- CaBi4O9 (space group P2/c, monoclinic): strained cells' stresses (r2SCAN) longitudinal elastic modulus (AMSET input) 138 GPa
- rhombohedral CsPbF3: HSE06 calculated band gap 4.8 eV
- Cr2Ru (space group I4/mmm, tetragonal): r2SCAN modulus of rigidity 99 GPa, elastic modulus 247 GPa
- Cs2PdBi2 (space group Cmcm, orthorhombic): HSE06 calculated band gap 1.0 eV
- Ti3GeO8 (space group C222, orthorhombic): DD-RSH-CAM with spin-orbit coupling calculated DD-RSH-CAM direct–fundamental gap difference Eg,dir − Eg 0.00 eV
- Mo6ZnSi (space group Pm-3): r2SCAN cell volume per atom 15 Å3/atom
- ZrMoN2 (space group P63/mmc, hexagonal): r2SCAN+rVV10 volumetric mass density 8.25 g/cm^3, energy above the convex hull of competing phases 341 meV/atom, E_coh per atom 6.41 eV/atom, D(EF) 0.27 per eV per atom
- Cu2TeSe2(11-2) surface (space group C2/m, monoclinic): PBEsol work function φ 4.9 eV
- Hf3C2N (space group Immm, orthorhombic): PBEsol cell volume per atom 12 Å3/atom
- ZrSnO4 (space group P2/c, monoclinic): PBEsol volumetric mass density 6.23 g/cm^3, energy above the convex hull of competing phases 45 meV/atom
- ordered Mg1.5Zn0.5Au(10-12) surface (space group P-3m1, trigonal): r2SCAN work function φ 4.0 eV
- ordered Ge0.25Si0.75O2 (space group P3221, trigonal): r2SCAN cell volume per atom 13 Å3/atom
- hexagonal YGaO3 (space group P63cm, hexagonal): at 0 K, r2SCAN largest clamped electro-optic coefficient 0.61 pm/V, maximum clamped n³r/ε (ε along the applied field) 0.41 pm/V, clamped (n³r)_max 4.71 pm/V
- InAsSe (space group Pnma, orthorhombic), temperature: 600, bands: hse06, doping: 19: r2SCAN's bands fitted to HSE06's (with spin-orbit coupling) signed HSE06+SOC energy gap of the underlying bands (negative = overlap) 1.22 eV
- Ba3OTe2 (space group P4/nmm, tetragonal), wavelength: 248, thickness: 2000, diameter: 80, bias: 5, gap: HSE06, bands: semilocal: AMSET (on r2SCAN's bands) electron drift mobility in the photodiode 16.2 cm² V⁻¹ s⁻¹, μh (photodiode) 1.0 cm² V⁻¹ s⁻¹
- Pt2ZnGa2 (space group P-3m1): G0W0 from r2SCAN G0W0 electron lifetime at 2 eV 16.8 fs, G₀W₀ IMFP for 2 eV electrons 13.7 nm, G₀W₀ IMFP for 5 eV electrons 3.3 nm, inelastic lifetime τ of 2 eV holes in the G0W0 approximation 11.2 fs, hole IMFP at 2 eV (G0W0) 4.2 nm
- Nd2Rh3Al9 (space group Cmcm), (010) surface: PBEsol work function φ 3.5 eV
- Sc2Co3Cu (space group R-3m, rhombohedral): r2SCAN net spin moment 0.6 μ_B/atom
- SrPd2As2 (space group I4/mmm, tetragonal): r2SCAN formation energy per atom -0.8 eV/atom
- Ca3PbTi4O12 (space group Pm, monoclinic): HSE06 calculated band gap 3.1 eV
- CaZnGa4 (space group P6/mmm, hexagonal): r2SCAN, from the Fermi surface mean plasma energy ħω_p 7.08 eV
- Sc5Ge3(0001) surface (space group P63/mcm, hexagonal): r2SCAN work function φ 2.6 eV
- SrZnPF (space group P4/nmm, tetragonal): strained cells' levels (r2SCAN, without spin-orbit coupling) hole deformation potential Ξh 3.3 eV
- ilmenite-type CuVO3 (space group R-3, rhombohedral), temperature: 900, bands: hse06, carriers: holes, doping: 19: AMSET without the carriers' screening of phonons (r2SCAN's bands fitted to HSE06's, with spin-orbit coupling) p-type Seebeck coefficient S (10¹⁹ cm⁻³, 900 K, AMSET) 694 uV/K, maximum p-type power factor at 900 K from AMSET 4.0 μW/(cm K²), maximum p-type power factor along the best axis at 900 K from AMSET 4.5 μW/(cm K²), ratio of the maximum p-type power factor along the best axis to the worst-axis power factor at the same carrier concentration (AMSET, 900 K) 1.5, maximum p-type thermoelectric figure of merit at 900 K (assumed κL) 0.34